Mo(CH₂CHCHCH₂)₃(g) + 3 CH₃OH(g) → Mo(s) + 6 C₂H₄(g) + 3 HCHO(g); optB88-vdW//rev-vdW-DF2 (remark: this method missed its lab check, putting depositions too far uphill); ΔE_rxn (electronic): 3.45 eV; Gibbs free energy of reaction at 200 °C and 1 bar partial pressure of each gas: -1.14 eV; Gibbs free energy of reaction at 300 °C and 1 bar partial pressure of each gas: -1.97 eV; Gibbs free energy of reaction at 400 °C and 1 bar partial pressure of each gas: -2.80 eV
the reaction Co(acac)2(g) + 2 SiH3Cl(g) → CoSi2(s) + 3 C2H2(g) + 4 CO(g) + 6 H2(g) + 2 HCl(g), acac: acetylacetonate; r²SCAN+rVV10//rev-vdW-DF2 (remark: this method missed its lab check, putting depositions too far uphill); ΔE_rxn (electronic): 14.59 eV; Gibbs free energy of reaction at 200 °C and 1 bar partial pressure of each gas: 5.10 eV; Gibbs free energy of reaction at 300 °C and 1 bar partial pressure of each gas: 3.43 eV; Gibbs free energy of reaction at 400 °C and 1 bar partial pressure of each gas: 1.75 eV
reaction Ni(iPr-amd)2(g) + 2 SiH4(g) → NiSi2(s) + 2 CH3CH(CH3)NCCH2(g) + 2 CH3CN(g) + C2H2(g) + 8 H2(g), iPr-amd: N,N'-diisopropylacetamidinate; rev-vdW-DF2 (remark: this method missed its lab check, putting depositions too far uphill); ΔE_rxn (electronic): 7.20 eV; Gibbs free energy of reaction at 200 °C and 1 bar partial pressure of each gas: -1.09 eV; Gibbs free energy of reaction at 300 °C and 1 bar partial pressure of each gas: -2.52 eV; Gibbs free energy of reaction at 400 °C and 1 bar partial pressure of each gas: -3.97 eV
reaction Rh(acac)3(g) + 9 NH3(g) → Rh(s) + 9 HCN(g) + 6 CO(g) + 39/2 H2(g), acac: acetylacetonate; r²SCAN+rVV10//rev-vdW-DF2 (remark: this method missed its lab check, putting depositions too far uphill); ΔE_rxn (electronic): 32.05 eV; Gibbs free energy of reaction at 200 °C and 1 bar partial pressure of each gas: 10.98 eV; Gibbs free energy of reaction at 300 °C and 1 bar partial pressure of each gas: 7.60 eV; Gibbs free energy of reaction at 400 °C and 1 bar partial pressure of each gas: 4.19 eV
reaction Ru(CH2CHCHCH2)(CO)3(g) + 11/2 O2(g) → Ru(s) + 4 CO2(g) + 3 CO(g) + 3 H2O(g); RPBE//rev-vdW-DF2 (remark: this method missed its lab check, putting depositions too far uphill); ΔE_rxn (electronic): -20.52 eV; Gibbs free energy of reaction at 200 °C and 1 bar partial pressure of each gas: -22.76 eV; Gibbs free energy of reaction at 300 °C and 1 bar partial pressure of each gas: -23.23 eV; Gibbs free energy of reaction at 400 °C and 1 bar partial pressure of each gas: -23.69 eV
the reaction 2 Al(CH3CH(CH2)CH3)3(g) + NiCp(NO)(g) → NiAl(s) + AlCp(g) + 6 CH3C(CH2)CH3(g) + 3 H2(g) + NO(g); r²SCAN+rVV10//rev-vdW-DF2 (remark: this method missed its lab check, putting depositions too far uphill); ΔE_rxn (electronic): 5.15 eV; Gibbs free energy of reaction at 200 °C and 1 bar partial pressure of each gas: -1.44 eV; Gibbs free energy of reaction at 300 °C and 1 bar partial pressure of each gas: -2.62 eV; Gibbs free energy of reaction at 400 °C and 1 bar partial pressure of each gas: -3.80 eV
the reaction Ir(C2H4)2Cp(g) + 1/4 CH3OH(g) → Ir(s) + CpH(g) + 2 C2H4(g) + 1/4 CO(g); rev-vdW-DF2 (remark: this method missed its lab check, putting depositions too far uphill); ΔE_rxn (electronic): 0.31 eV; Gibbs free energy of reaction at 200 °C and 1 bar partial pressure of each gas: -1.35 eV; Gibbs free energy of reaction at 300 °C and 1 bar partial pressure of each gas: -1.67 eV; Gibbs free energy of reaction at 400 °C and 1 bar partial pressure of each gas: -1.98 eV
reaction 2 Ni(Me-amd)2(g) + 1/2 Si2H6(g) → Ni2Si(s) + 4 CH3NC(CH3)NCH2(g) + 7/2 H2(g), Me-amd: N,N'-dimethylacetamidinate; optB88-vdW//rev-vdW-DF2 (remark: this method missed its lab check, putting depositions too far uphill); ΔE_rxn (electronic): 2.03 eV; Gibbs free energy of reaction at 200 °C and 1 bar partial pressure of each gas: -1.91 eV; Gibbs free energy of reaction at 300 °C and 1 bar partial pressure of each gas: -2.59 eV; Gibbs free energy of reaction at 400 °C and 1 bar partial pressure of each gas: -3.28 eV
reaction Al(C2H5)3(g) → 1/4 Al4C3(s) + 3/2 C(s) + 15/4 CH4(g); optB88-vdW//rev-vdW-DF2 (remark: this method missed its lab check, putting depositions too far uphill); ΔE_rxn (electronic): -2.47 eV; Gibbs free energy of reaction at 200 °C and 1 bar partial pressure of each gas: -3.97 eV; Gibbs free energy of reaction at 300 °C and 1 bar partial pressure of each gas: -4.24 eV; Gibbs free energy of reaction at 400 °C and 1 bar partial pressure of each gas: -4.50 eV
the reaction 11/3 TiSi2(s) + Ti(N(CH3)2)4(g) → 22/3 SiC(s) + 2/3 TiC(s) + 4 TiN(s) + 12 H2(g); rev-vdW-DF2 (remark: this method missed its lab check, putting depositions too far uphill); ΔE_rxn (electronic): -8.92 eV; Gibbs free energy of reaction at 200 °C and 1 bar partial pressure of each gas: -16.74 eV; Gibbs free energy of reaction at 300 °C and 1 bar partial pressure of each gas: -17.83 eV; Gibbs free energy of reaction at 400 °C and 1 bar partial pressure of each gas: -18.94 eV
the reaction Ru(chd)(CO)3(g) + SiH3CH3(g) → RuSi(s) + chd(g) + 1/6 C6H6(g) + 3 CO(g) + 5/2 H2(g), chd: 1,3-cyclohexadiene; rev-vdW-DF2 (remark: this method missed its lab check, putting depositions too far uphill); ΔE_rxn (electronic): 2.22 eV; Gibbs free energy of reaction at 200 °C and 1 bar partial pressure of each gas: -1.07 eV; Gibbs free energy of reaction at 300 °C and 1 bar partial pressure of each gas: -1.67 eV; Gibbs free energy of reaction at 400 °C and 1 bar partial pressure of each gas: -2.27 eV
reaction 3 [Al(N(CH3)2)3]2(g) + 4 Ti(CH3)Cl3(g) → TiAl2(s) + 4 Al(N(CH3)2)2(CH3)(g) + 3 TiCl4(g) + 10 CH3NCH2(g) + 5 H2(g); rev-vdW-DF2 (remark: this method missed its lab check, putting depositions too far uphill); ΔE_rxn (electronic): 18.56 eV; Gibbs free energy of reaction at 200 °C and 1 bar partial pressure of each gas: 5.04 eV; Gibbs free energy of reaction at 300 °C and 1 bar partial pressure of each gas: 2.62 eV; Gibbs free energy of reaction at 400 °C and 1 bar partial pressure of each gas: 0.20 eV
reaction 3 RhSi(s) + RhH(PF3)4(g) → 4/3 Rh2P(s) + 4/3 RhP2(s) + 3 SiF4(g) + 1/2 H2(g); rev-vdW-DF2 (remark: this method missed its lab check, putting depositions too far uphill); ΔE_rxn (electronic): -9.03 eV; Gibbs free energy of reaction at 200 °C and 1 bar partial pressure of each gas: -10.51 eV; Gibbs free energy of reaction at 300 °C and 1 bar partial pressure of each gas: -10.79 eV; Gibbs free energy of reaction at 400 °C and 1 bar partial pressure of each gas: -11.06 eV
the reaction MoCl5(g) + 2 SiHCl3(g) + 9/2 H2(g) → MoSi2(s) + 11 HCl(g); r²SCAN+rVV10//rev-vdW-DF2 (remark: this method missed its lab check, putting depositions too far uphill); ΔE_rxn (electronic): 4.00 eV; Gibbs free energy of reaction at 200 °C and 1 bar partial pressure of each gas: 1.72 eV; Gibbs free energy of reaction at 300 °C and 1 bar partial pressure of each gas: 1.24 eV; Gibbs free energy of reaction at 400 °C and 1 bar partial pressure of each gas: 0.78 eV
reaction 31 NiCp2(g) + 12 SiHCl3(g) + 167 H2(g) → Ni31Si12(s) + 155 C2H4(g) + 36 HCl(g); r²SCAN+rVV10//rev-vdW-DF2 (remark: this method missed its lab check, putting depositions too far uphill); ΔE_rxn (electronic): -22.45 eV; Gibbs free energy of reaction at 200 °C and 1 bar partial pressure of each gas: -11.86 eV; Gibbs free energy of reaction at 300 °C and 1 bar partial pressure of each gas: -14.18 eV; Gibbs free energy of reaction at 400 °C and 1 bar partial pressure of each gas: -15.86 eV
the reaction CoH(PF3)4(g) + 1/2 AlCl3(g) → Co(s) + 1/2 AlCl(g) + 4 PF3(g) + HCl(g); optB88-vdW//rev-vdW-DF2 (remark: this method missed its lab check, putting depositions too far uphill); ΔE_rxn (electronic): 3.78 eV; Gibbs free energy of reaction at 200 °C and 1 bar partial pressure of each gas: 0.47 eV; Gibbs free energy of reaction at 300 °C and 1 bar partial pressure of each gas: -0.15 eV; Gibbs free energy of reaction at 400 °C and 1 bar partial pressure of each gas: -0.77 eV
reaction Ta((CH3)3CN)(N(CH3)2)3(g) + 3 SiH2Cl2(g) → TaSi2(s) + CH3C(CH2)CH3(g) + 2 CH3NCH2(g) + SiCl2(g) + 2 HCN(g) + 9/2 H2(g) + 4 HCl(g); rev-vdW-DF2 (remark: this method missed its lab check, putting depositions too far uphill); ΔE_rxn (electronic): 10.95 eV; Gibbs free energy of reaction at 200 °C and 1 bar partial pressure of each gas: 2.78 eV; Gibbs free energy of reaction at 300 °C and 1 bar partial pressure of each gas: 1.34 eV; Gibbs free energy of reaction at 400 °C and 1 bar partial pressure of each gas: -0.11 eV
reaction 4 RuSi(s) + Ru(Me-amd)2(CO)2(g) → Si3N4(s) + SiO2(s) + 5 Ru(s) + 11/2 C(s) + 9/2 CH4(g), Me-amd: N,N'-dimethylacetamidinate; rev-vdW-DF2 (remark: this method missed its lab check, putting depositions too far uphill); ΔE_rxn (electronic): -11.86 eV; Gibbs free energy of reaction at 200 °C and 1 bar partial pressure of each gas: -13.15 eV; Gibbs free energy of reaction at 300 °C and 1 bar partial pressure of each gas: -13.35 eV; Gibbs free energy of reaction at 400 °C and 1 bar partial pressure of each gas: -13.54 eV
the reaction Cu(dmap)2(g) + 4 [AlH(CH3)2]2(g) → CuAl2(s) + 2 Al(dmap)(CH3)2(g) + 4 Al(CH3)3(g) + 4 H2(g), dmap: 1-dimethylamino-2-propoxide; rev-vdW-DF2 (remark: this method missed its lab check, putting depositions too far uphill); ΔE_rxn (electronic): -2.70 eV; Gibbs free energy of reaction at 200 °C and 1 bar partial pressure of each gas: -6.12 eV; Gibbs free energy of reaction at 300 °C and 1 bar partial pressure of each gas: -6.78 eV; Gibbs free energy of reaction at 400 °C and 1 bar partial pressure of each gas: -7.44 eV
reaction 3 RhSi(s) + SiH4(g) → Rh3Si4(s) + 2 H2(g); optB88-vdW//rev-vdW-DF2 (remark: not checked against measurements); ΔE_rxn (electronic): -0.15 eV; Gibbs free energy of reaction at 200 °C and 1 bar partial pressure of each gas: -0.66 eV; Gibbs free energy of reaction at 300 °C and 1 bar partial pressure of each gas: -0.75 eV; Gibbs free energy of reaction at 400 °C and 1 bar partial pressure of each gas: -0.85 eV
reaction NiSi(s) + SiH4(g) → NiSi2(s) + 2 H2(g); optB88-vdW//rev-vdW-DF2 (remark: not checked against measurements); ΔE_rxn (electronic): -0.08 eV; Gibbs free energy of reaction at 200 °C and 1 bar partial pressure of each gas: -0.61 eV; Gibbs free energy of reaction at 300 °C and 1 bar partial pressure of each gas: -0.70 eV; Gibbs free energy of reaction at 400 °C and 1 bar partial pressure of each gas: -0.80 eV
reaction 12/7 Ni2Si(s) + NiCp2(g) → 1/7 Ni31Si12(s) + 15/2 C(s) + 5/2 CH4(g); optB88-vdW//rev-vdW-DF2 (remark: this method missed its lab check, putting depositions too far uphill); ΔE_rxn (electronic): -5.83 eV; Gibbs free energy of reaction at 200 °C and 1 bar partial pressure of each gas: -6.50 eV; Gibbs free energy of reaction at 300 °C and 1 bar partial pressure of each gas: -6.63 eV; Gibbs free energy of reaction at 400 °C and 1 bar partial pressure of each gas: -6.75 eV
reaction 19/12 TiSi2(s) + TiCpCl3(g) → 19/6 SiC(s) + 11/6 TiC(s) + 3/4 TiCl4(g) + 5/2 H2(g); rev-vdW-DF2 (remark: this method missed its lab check, putting depositions too far uphill); ΔE_rxn (electronic): -2.31 eV; Gibbs free energy of reaction at 200 °C and 1 bar partial pressure of each gas: -3.86 eV; Gibbs free energy of reaction at 300 °C and 1 bar partial pressure of each gas: -4.05 eV; Gibbs free energy of reaction at 400 °C and 1 bar partial pressure of each gas: -4.25 eV
reaction 2 CoAl(s) + Co(CH2CHCH2)(CO)3(g) → Al2O3(s) + 3 Co(s) + 19/4 C(s) + 5/4 CH4(g); optB88-vdW//rev-vdW-DF2 (remark: this method missed its lab check, putting depositions too far uphill); ΔE_rxn (electronic): -11.23 eV; Gibbs free energy of reaction at 200 °C and 1 bar partial pressure of each gas: -10.52 eV; Gibbs free energy of reaction at 300 °C and 1 bar partial pressure of each gas: -10.37 eV; Gibbs free energy of reaction at 400 °C and 1 bar partial pressure of each gas: -10.21 eV
reaction 2 IrAl(s) + Ir(CH2CHCH2)(CO)3(g) → Al2O3(s) + 3 Ir(s) + 19/4 C(s) + 5/4 CH4(g); rev-vdW-DF2 (remark: this method missed its lab check, putting depositions too far uphill); ΔE_rxn (electronic): -10.09 eV; Gibbs free energy of reaction at 200 °C and 1 bar partial pressure of each gas: -9.28 eV; Gibbs free energy of reaction at 300 °C and 1 bar partial pressure of each gas: -9.12 eV; Gibbs free energy of reaction at 400 °C and 1 bar partial pressure of each gas: -8.95 eV
reaction 5/2 [AlCl3]2(g) + TiF4(g) + 7/2 H2(g) → TiAl(s) + 4 AlCl2F(g) + 7 HCl(g); rev-vdW-DF2 (remark: this method missed its lab check, putting depositions too far uphill); ΔE_rxn (electronic): 10.06 eV; Gibbs free energy of reaction at 200 °C and 1 bar partial pressure of each gas: 6.82 eV; Gibbs free energy of reaction at 300 °C and 1 bar partial pressure of each gas: 6.18 eV; Gibbs free energy of reaction at 400 °C and 1 bar partial pressure of each gas: 5.54 eV
reaction 3 Ni2Si(s) + Ni(PF3)4(g) → 1/3 Ni5P4(s) + 8/3 Ni2P(s) + 3 SiF4(g); RPBE//rev-vdW-DF2 (remark: this method missed its lab check, putting depositions too far uphill); ΔE_rxn (electronic): -8.03 eV; Gibbs free energy of reaction at 200 °C and 1 bar partial pressure of each gas: -9.39 eV; Gibbs free energy of reaction at 300 °C and 1 bar partial pressure of each gas: -9.64 eV; Gibbs free energy of reaction at 400 °C and 1 bar partial pressure of each gas: -9.89 eV
reaction 3/2 [RhCl(CO)2]2(g) + 11/2 SiH3N(CH3)2(g) → Rh3Si4(s) + 11/2 CH3NCH2(g) + 3/2 SiCl2(g) + 6 CO(g) + 11 H2(g); optB88-vdW//rev-vdW-DF2 (remark: this method missed its lab check, putting depositions too far uphill); ΔE_rxn (electronic): 7.57 eV; Gibbs free energy of reaction at 200 °C and 1 bar partial pressure of each gas: -4.56 eV; Gibbs free energy of reaction at 300 °C and 1 bar partial pressure of each gas: -6.72 eV; Gibbs free energy of reaction at 400 °C and 1 bar partial pressure of each gas: -8.89 eV
reaction 5/2 TiAl(s) + AlI3(g) → 7/4 TiAl2(s) + 3/4 TiI4(g); RPBE//rev-vdW-DF2 (remark: this method missed its lab check, putting depositions too far uphill); ΔE_rxn (electronic): -0.82 eV; Gibbs free energy of reaction at 200 °C and 1 bar partial pressure of each gas: -0.54 eV; Gibbs free energy of reaction at 300 °C and 1 bar partial pressure of each gas: -0.49 eV; Gibbs free energy of reaction at 400 °C and 1 bar partial pressure of each gas: -0.44 eV
overall reaction WF₆ (g) + 3H₂ (g) → W (s) + 6HF (g); r²SCAN+rVV10//rev-vdW-DF2 (remark: this method missed its lab check, putting depositions too far uphill); ΔE_rxn (electronic): 2.93 eV; Gibbs free energy of reaction at 200 °C and 1 bar partial pressure of each gas: 1.72 eV; Gibbs free energy of reaction at 300 °C and 1 bar partial pressure of each gas: 1.39 eV; Gibbs free energy of reaction at 400 °C and 1 bar partial pressure of each gas: 1.07 eV
reaction RuSi(s) + RuCl4(g) → 2 Ru(s) + SiCl4(g); RPBE//rev-vdW-DF2 (remark: this method missed its lab check, putting depositions too far uphill); ΔE_rxn (electronic): -3.27 eV; Gibbs free energy of reaction at 200 °C and 1 bar partial pressure of each gas: -3.08 eV; Gibbs free energy of reaction at 300 °C and 1 bar partial pressure of each gas: -3.05 eV; Gibbs free energy of reaction at 400 °C and 1 bar partial pressure of each gas: -3.01 eV
reaction NbF5(g) + 9/2 SiH3N(CH3)2(g) → NbSi2(s) + 9/2 CH3NCH2(g) + 5/2 SiF2(g) + 9 H2(g); RPBE//rev-vdW-DF2 (remark: this method missed its lab check, putting depositions too far uphill); ΔE_rxn (electronic): 6.18 eV; Gibbs free energy of reaction at 200 °C and 1 bar partial pressure of each gas: -1.35 eV; Gibbs free energy of reaction at 300 °C and 1 bar partial pressure of each gas: -2.67 eV; Gibbs free energy of reaction at 400 °C and 1 bar partial pressure of each gas: -4.01 eV